Computed values

hydrogenated amorphous silicon carbonitride (a-SiCN:H, 39 at.% H, Si36N22C28H54 cell), reaction Si-H + H2S → Si-SH + H2 of one molecule with one Si-H bond, at one 1.5 Å bond picked for a low transition state, with the attacked Si bonded to 2 H, 1 N and 1 C, and the leaving H to 1 Si / PBE0-D3(BJ) on r2SCAN+rVV10 geometries (remark: the glass is a bond-switching model) / calculated band gap at Γ of the host cell before the molecule is added: 5.49 eV / calculated Γ-point band gap of the supercell in the pre-reaction complex: 5.54 eV / calculated transition-state band gap at Γ: 5.03 eV / calculated Γ-point electronic gap of the cell in the reaction's final state: 5.51 eV